[GW (G0W0@HSE06)] orthorhombic palladium disulfide: theoretical min. direct gap = 1.93 eV, quasiparticle weight at the valence band maximum = 0.76, quasiparticle renormalization factor Z at the CBM = 0.77
[HSE06] C6H8Cl2O4Pb2 [P21/c]: theoretical min. direct gap = 5.10 eV, theoretical energy gap including spin-orbit interaction = 4.32 eV, theoretical minimum direct band gap with spin-orbit coupling = 4.51 eV
[HSE06] Na₆HF₅ [C2/m]: theoretical min. direct gap = 6.96 eV, theoretical energy gap including spin-orbit interaction = 6.81 eV
[GW (G0W0@r2SCAN)] arsenopyrite-type RuSbTe [P21/c]: theoretical min. direct gap = 1.07 eV, quasiparticle weight at the valence band maximum = 0.75, quasiparticle renormalization factor Z at the CBM = 0.74, theoretical energy gap including spin-orbit interaction = 0.91 eV, theoretical minimum direct band gap with spin-orbit coupling = 1.07 eV [experimental value: band gap 0.5 eV, band gap 0.5 eV (thermal gap, from data above 500 K, resistivity vs temperature)]